formula; functional; energy relative to the P3m1 structure [meV/atom]
3C-SiC; r2SCAN; -0.18